Computed values

- tetragonal MoSi₂(110)/loellingite FeAs₂(010): r2SCAN+rVV10 (remark: this method failed a lab check: work of separation) W_sep 1.84 J m-2